According to DFT (r2SCAN), CaDyAlO4 (I4mm) (remark: 4f moments left out) has a magnetic moment per atom of 0.0 Bohr magnetons per atom. According to hybrid DFT (HSE06), rhombohedral Li7Zn6BeN7 (R3) has a ΔH_f of -0.4 eV per atom. At the r²SCAN, for the best-conducting or the mean polarisation level, Li2Sn5 (P4/mbm) shows a ħω_p of the lowest plasmon (most conductive polarisation or polarisation average) of 14.13 eV. At the r²SCAN, from the Fermi surface level, V3Sn (Cmcm) shows a mean intraband plasma frequency of 2.87 eV. At the r²SCAN+rVV10 level, In2Pb4Sn (I4/mmm) shows a cell volume per atom of 29 Å3/atom. According to DFT-PBE, rhombohedral KICl2 (R-3m) has a ΔH_f of -1.1 eV per atom. According to DFT (r2SCAN), orthorhombic YBO2Se (Cmc2_1) has a magnetic moment per atom of 0.0 Bohr magnetons per atom. According to r²SCAN+rVV10, cubic Sc3CuC (Pm-3m) has a cell volume per atom of 18 Å3/atom. According to hybrid DFT (HSE06), orthorhombic Cs2LuF5 (Amm2) has a calculated lowest direct bandgap of 8.35 eV. According to r²SCAN+rVV10, Cu2IBr (I-42d) has a magnetic moment per atom of 0.0 Bohr magnetons per atom. According to DFT (r2SCAN), Cu2P (Fm-3m) has a magnetic moment per atom of 0.0 Bohr magnetons per atom. At the G0W0@r²SCAN level, trigonal Si2PF11 (P3m1) shows a calculated minimum direct gap minus fundamental gap from G0W0, excluding exciton binding of 0.49 eV. According to DFT (r2SCAN), LiMg2HgIn2 (Pmma) has a ΔH_f of -0.2 eV per atom. According to DFT (r2SCAN), SrSnGe (Cmcm) has a magnetic moment per atom of 0.0 Bohr magnetons per atom. At the r²SCAN+rVV10 level, monoclinic Li2PtP2 (P2_1/c) shows a cell volume per atom of 15 Å3/atom. According to DFT (r2SCAN), Pb2HgO2Br2 (C2/m) has a high-frequency relative permittivity of 5.47. According to hybrid DFT (HSE06), hexagonal BaZnBe2O4 (P-62c) has a calculated E_gap of 4.4 eV. At the r²SCAN+rVV10 level, triclinic Zn3PoBr4 (P1) shows a cell volume per atom of 30 Å3/atom. According to DFT-PBE, tetragonal CsTiCuAs2 (I-4m2) has a density of 5.00 g cm⁻³, an energy relative to competing phases of -76 meV per atom and a cohesive energy of the solid of 3.72 eV per atom. At the r²SCAN+rVV10 level, orthorhombic SrSn2Cl6 (P2_12_12_1) shows a magnetic moment per atom of 0.0 Bohr magnetons per atom. At the time-dependent LDA level, TaMoB2 (Amm2) shows an energy of the dominant peak in the electron energy-loss spectrum from time-dependent DFT of 25.1 eV. At the DFT (r2SCAN) level, cubic Na4Al3Si3O12Cl (P-43n) shows a high-frequency relative permittivity of 2.21. According to hybrid DFT (HSE06), trigonal KCeIO6 (P312) has a calculated E_gap of 3.7 eV. According to vdW-DF3-opt2, K2Ag2Cl (P4/mmm) has a ΔH_f of -0.8 eV per atom.